Computed values

According to HSE06 on r2SCAN+rVV10 geometries, scandium-doped wurtzite GaN (41.7% of cation sites) ((0001) film, 0% epitaxial strain, one Ga28Sc20N48 SQS supercell) (remark: this method missed its lab check) has a computed VBM–CBM gap (counting any defect levels) of 3.8 eV.

At the rev-vdW-DF2 with spin-orbit coupling level, a 5-layer stack of MoS2 in AbA CaC AcA BaB AbA stacking (sites lettered from the bottom, anions in capitals) (remark: not checked against measurements) shows a computed VBM–CBM gap of 0.9 eV.

According to DD-PBE0 on r2SCAN+rVV10 geometries, perovskite SrHfO3 with 1 Ga for Hf and 1 F for O in 8 formula units (lowest arrangement found, stress-free, space group P1) (remark: not checked against measurements) has a computed VBM–CBM gap of 6.4 eV.

According to DFT (LDA), zinc-blende-type AlN alloyed with B at a cation fraction of 20.8% (zero external stress, random alloy modelled by one Al38B10N48 SQS) (remark: the same calculation in HSE06 missed its lab check) has a computed VBM–CBM gap (counting any defect levels) of 3.0 eV.

At the HSE06 on r2SCAN+rVV10 geometries level, wurtzite ZnO with Li on 4.17% of the cation sites and Ga on 4.17% of the cation sites (stress-free, one quasi-random Zn44Li2Ga2O48 cell) (remark: this method missed its lab check) shows a computed VBM–CBM gap (counting any defect levels) of 2.5 eV.

At the DFT-PBEsol level, polar o-ZrO2 with 6.25% of the cations replaced by Al and 1.56% of the O sites left vacant as compensation (in-plane cell vectors of the polar phase's (111) plane scaled by 0% biaxial strain, own orientation of lowest energy, one special quasi-random Zr30Al2O63 cell) (remark: not checked against measurements) shows a computed VBM–CBM gap (counting any defect levels) of 3.6 eV.

At the DFT-PBEsol level, polar orthorhombic (Pca21) ZrO2 with Nd on 12.5% of the cation sites and compensating vacancies on 3.12% of the O sites (stress-free, one quasi-random Zr28Nd4O62 cell) (remark: not checked against measurements; the polar phase is strongly distorted; 4f levels left out) shows a computed VBM–CBM gap (counting any defect levels) of 3.6 eV.

At the r2SCAN+rVV10 level, wurtzite AlN:Zr with 6.25% cation-site substitution and 2.08% of cation sites vacant for charge compensation ((0001) film, +1% epitaxial strain, one Al44Zr3N48 SQS supercell) (remark: the same calculation in HSE06 missed its lab check) shows a computed VBM–CBM gap (counting any defect levels) of 2.9 eV.